First-principles data

1. rhombohedral Al2Ga3PAs4 (R3m), -2.4% [11-20] uniaxial strain, lateral dimensions fixed: PBEsol (remark: without LO-TO splitting) highest optical phonon frequency at Γ 386 cm-1
2. Cu2SnS3 (Imm2): r2SCAN (remark: without LO-TO splitting) highest optical phonon frequency at Γ 350 cm-1
3. Nb2O2IBr3 (P1), +3% uniaxial strain along [010]: HSE06+D3(BJ) (remark: without LO-TO splitting) highest optical phonon frequency at Γ 521 cm-1
4. orthorhombic Ni5Pt (Cmmm): PBEsol (remark: without LO-TO splitting) highest optical phonon frequency at Γ 277 cm-1
5. arsenopyrite (iron arsenic sulfide), under 1.5 GPa pressure: r2SCAN (remark: without LO-TO splitting) highest optical phonon frequency at Γ 461 cm-1
6. LiSrP (P-6m2): PBEsol (remark: without LO-TO splitting) highest optical phonon frequency at Γ 434 cm-1
7. tetragonal Cu2ZrGe2 (I4/mmm): HSE06 (remark: without LO-TO splitting) highest optical phonon frequency at Γ 312 cm-1
8. monoclinic Sc3AsS2Se4 (Cm), ε_[010] = +1.5%, uniaxial: rVV10 (remark: without LO-TO splitting) highest optical phonon frequency at Γ 302 cm-1
9. Cd4S3Se (P3m1): PBEsol (remark: without LO-TO splitting) highest optical phonon frequency at Γ 292 cm-1
10. tetragonal KS8 (I4/mmm): r2SCAN (remark: without LO-TO splitting) highest optical phonon frequency at Γ 702 cm-1
11. rhombohedral IrLiSSe (R3m): MACE-MPA-0 (machine-learned potential) (remark: without LO-TO splitting) highest optical phonon frequency at Γ 525 cm-1
12. MgBeSi2As4 (I-4): r2SCAN (remark: without LO-TO splitting) highest optical phonon frequency at Γ 476 cm-1
13. scheelite-type bismuth arsenate: rev-vdW-DF2 (remark: without LO-TO splitting) highest optical phonon frequency at Γ 761 cm-1
14. tetragonal Sc4CS3 (I4/mmm): PBEsol (remark: without LO-TO splitting) highest optical phonon frequency at Γ 519 cm-1
15. Ag8Al (I4/mmm), +3% biaxial strain in the (110) plane: r2SCAN (remark: without LO-TO splitting) highest optical phonon frequency at Γ 197 cm-1
16. monoclinic SnGe2SiO8 (C2/m): r2SCAN (remark: without LO-TO splitting) highest optical phonon frequency at Γ 850 cm-1
17. hexagonal vanadium disilicide, ε_[11-20] = +1.2%, uniaxial: r2SCAN (remark: without LO-TO splitting) highest optical phonon frequency at Γ 429 cm-1
18. Cd2Hg4STe5 (P3m1): PET-MAD-S 1.6 (machine-learned potential) (remark: without LO-TO splitting) highest optical phonon frequency at Γ 255 cm-1
19. TaZr2Mo5 (I4/mmm): PBEsol (remark: without LO-TO splitting) highest optical phonon frequency at Γ 241 cm-1
20. rhombohedral In2Ni3Se2 (R-3m): HSE06 (remark: without LO-TO splitting) highest optical phonon frequency at Γ 344 cm-1
21. tetragonal AlPtRuNb (I-4m2): r2SCAN (remark: without LO-TO splitting) highest optical phonon frequency at Γ 320 cm-1
22. orthorhombic PbHf2GeO8 (Cmmm): r2SCAN (remark: without LO-TO splitting) highest optical phonon frequency at Γ 773 cm-1
23. hexagonal K2SeS (P63mc), biaxially strained by +3% in the (0001) plane: PBEsol (remark: without LO-TO splitting) highest optical phonon frequency at Γ 357 cm-1
24. trigonal MoHfS3Te (P3m1), at the lattice parameters of TiMoS3Te: rVV10 (remark: without LO-TO splitting) highest optical phonon frequency at Γ 384 cm-1
25. rhombohedral Au2Pt3 (R-3m): EAM (force field) (remark: without LO-TO splitting) highest optical phonon frequency at Γ 151 cm-1
26. TaPt (P4/nmm), +1.5% biaxial strain in the (100) plane: r2SCAN (remark: without LO-TO splitting) highest optical phonon frequency at Γ 181 cm-1
27. orthorhombic PNO (I212121), biaxially strained by -1% in the (010) plane: PBEsol (remark: without LO-TO splitting) highest optical phonon frequency at Γ 1248 cm-1
28. tetragonal InIr2Ge (P4/mmm): MACE-MPA-0 (machine-learned potential) (remark: without LO-TO splitting) highest optical phonon frequency at Γ 209 cm-1
29. tetragonal Ti2ZrLuP2 (I4mm), biaxially strained by -1.5% in the (001) plane: PBEsol (remark: without LO-TO splitting) highest optical phonon frequency at Γ 369 cm-1
30. AgAlSnS4 (I-4): PBEsol (remark: without LO-TO splitting) highest optical phonon frequency at Γ 440 cm-1
31. LuZnPO (R-3m), -1.6% uniaxial strain along [1-100]: PBEsol (remark: without LO-TO splitting) highest optical phonon frequency at Γ 478 cm-1
32. tetragonal CrBa2O4 (I4/mmm): SevenNet-l3i5 (machine-learned potential) (remark: without LO-TO splitting) highest optical phonon frequency at Γ 454 cm-1